r2SCAN gives tetragonal ordered Ba0.5Ca0.5O2 in P4/mbm, tetragonal a density of 4.44 g/cm³, an energy above competing phases of 86 meV/atom and a cohesive energy of 4.60 eV/atom. r2SCAN+U+rVV10 gives monoclinic Cu4Al5Si4O18 in Pm, monoclinic a volume of 10.7 Å³ per atom. r2SCAN+rVV10 predicts that the (1 4 0) facet of hexagonal VMnP in P-62m, hexagonal has a surface energy of 2.04 J/m². r2SCAN predicts that the (10-12) surface of Sc3MgCu8 in P3m1 has a surface energy of 1.57 J/m².